First-principles data

compound, symmetry, system, functional, remark, result, observed
PtCaH2, No. 166, -, PET-MAD-S 1.6 (machine-learned potential), -, B_0 56 GPa, -
AgSbSe, C2/m, -, DFT (PBEsol), -, DOS within ~0.2 eV of E_F 0.239 states/eV per atom; Voigt–Reuss–Hill shear modulus 14.86 GPa; Young's modulus (Voigt–Reuss–Hill average) 39.90 GPa; Poisson's ratio (Voigt–Reuss–Hill average) 0.343; polycrystalline longitudinal sound velocity 2.961 km s⁻¹; isotropic aggregate V_S 1.448 km s⁻¹, -
Y2SiS, No. 166, -, r2SCAN+SOC, -, DOS within ~0.2 eV of E_F 0.232 states/eV per atom; avg. Fermi velocity v_F 4.717 10⁵ m/s, -
ZnNb2Cl6, No. 12, -, rVV10, without LO-TO splitting, highest phonon wavenumber at q = 0 (without LO–TO splitting) 335 cm-1, -
VCu3Se3Te, No. 160, -, DFT (PBEsol), -, cell volume per atom 21.7 Å³ per atom, -
CuNi3, No. 123, -, r2SCAN meta-GGA, -, formation energy 0.03 eV per atom, -
CrLi2OCl5, No. 8, -, PET-OMat-S (machine-learned potential), -, B_0 17 GPa, -
Ga3InAs2Sb2, No. 6, -, r2SCAN meta-GGA, -, average distance between Ga and its 4 nearest neighbours 2.571 Å, -
Pd2Ta, No. 63, (001) in-plane biaxial strain of +1.6%, r2SCAN meta-GGA, -, DOS within ~0.2 eV of E_F 0.489 states/eV per atom, -
Pt2Mo-type Ni2Mo, -, -, vdW-DF-C09, -, cell volume per atom 12.0 Å³ per atom, -
Mg5CdS5Se, No. 156, -, PET-OMAD-S (machine-learned potential), -, min. optical phonon freq. at Γ (imag. as negative) 30.06 cm-1, -
GaAuNi2, No. 123, (001) in-plane biaxial strain of +2.4%, r2SCAN meta-GGA, without LO-TO splitting, highest phonon wavenumber at q = 0 (without LO–TO splitting) 233 cm-1, -
MoW2Ta, No. 71, at 8 GPa, EAM (force field), -, min. optical phonon freq. at Γ (imag. as negative) 120.3 cm-1, -
KC2S2, No. 139, -, DFT (PBEsol), -, calculated bandgap energy 1.55 eV, -
In3P2As, No. 8, -, DFT-LDA, doubtful: the gap is so narrow that the bands may be crossed or inverted, calculated bandgap energy 0.09 eV, -
PbFe3Si2, No. 187, -, DFT-LDA, doubtful: it includes the strain energy of another functional's geometry, formation energy 0.10 eV per atom, -
Mo3Ta2N5, No. 187, -, DFT (PBEsol), -, B_0 367 GPa, -
Zr2Si3C4Ge, I-4m2, -, HSE06 hybrid DFT, -, DOS within ~0.2 eV of E_F 0.121 states/eV per atom, -
PtRb2, No. 225, -, MACE-MPA-0+D3(BJ) (machine-learned potential), -, B_0 11 GPa, -
rocksalt CdSe, -, (110) in-plane biaxial strain of +1.2%, HSE06 hybrid DFT, without LO-TO splitting, highest phonon wavenumber at q = 0 (without LO–TO splitting) 83 cm-1, "unstrained CdSe (phase not stated): zone-centre TO phonon 171 cm⁻¹ (77 K, A1, Raman scattering)"
FeCo2AlC, P4/mmm, "+2% biaxial strain in the (100) plane, other dimensions held", MACE-MPA-0 (machine-learned potential), without LO-TO splitting, highest phonon wavenumber at q = 0 (without LO–TO splitting) 559 cm-1, -
ordered In0.5Ga0.5Te, No. 166, -, r2SCAN+D4, -, formation energy -0.31 eV per atom, -
GaRhRuHf, No. 216, -, N12, -, cell volume per atom 14.9 Å³ per atom, -
Au3Rh2, No. 139, -, r2SCAN meta-GGA, -, formation energy 0.17 eV per atom, -